Calculated properties

With GGA-PBEsol, we obtain for Mn3Ga2Si (space group Cmmm) (on the lattice of Mn3Al2Si) a bulk elastic modulus of 169 GPa.

Calculations on Be3HgS4 (space group P-43m) with r²SCAN yield an electron band mass of 0.22 m0.

With MACE-MPA-0 (machine-learned potential), we obtain for TiTa4 (space group Fmmm) a lowest ω_opt(Γ) (< 0 if imaginary) of -42.37 1/cm.

With PET-MAD-S 1.6 (machine-learned potential), we obtain for Pb2CdSnTe4 (space group Cmmm) an average volume per atom of 32.8 Å^3/atom.

With GGA-PBEsol, we obtain for an ultrathin sheet of TaMoS2Se2 (+2% uniaxial strain along a shortest lattice vector) an average DOS within approximately ±0.2 eV of the Fermi level of 0.538 states/eV per atom, a strain energy E_s of 4.170 meV atom⁻¹ and a uniaxial stress (tension positive) of 2.096 N/m.

Calculations on Sb6TeO12 (space group R-3) with MS2 (remark: doubtful) yield a hole conductivity effective mass (directional harmonic mean) of 2.455 m0.

Calculations on C4N5Se3 (space group P-1) (-2% biaxial strain in the (001) plane) with r2SCAN+rVV10 yield a calculated band gap E_g of 0.00 eV.

Calculations on NbPt2Al3 (space group P4/mmm) with HSE yield an average DOS within approximately ±0.2 eV of the Fermi level of 0.276 states/eV per atom.